Calculated properties

Fe2YB6 [Immm] by r²SCAN -> density 5.50 g/cm³, energy above competing phases 34 meV/atom, cohesive energy 6.07 eV/atom, states at Fermi level 0.23 per eV per atom